First-principles data

[CHGNet 0.3.0 (machine-learned potential)] CsCl-type ErZn: volume = 22.1 Å³ per atom
[SevenNet-0 (machine-learned potential)] zinc lead oxide Zn3Pb5O8 [No. 44] (remark: doubtful: it relaxed to a cell whose proportions differ from the given one's by over 8%): volume = 22.7 Å³ per atom